clean AlN(10-10), surface Al atom (bonded to 4 N, and to W of the adsorbate; 1.1 Å below the adsorbate-free surface's top heavy atom) beside reacted W(NtBu)2(NMe2)2 (split into C10H24N3W (on Al and N) and C2H6N (on Al)), coverage = 0.59/nm2 by r2SCAN+rVV10 (remark: other products may be lower) -> d_min(Al–N) 1.80 Å, distance from Al to its farthest bonded N neighbor 1.90 Å, Al–W bond length to the adsorbate 2.61 Å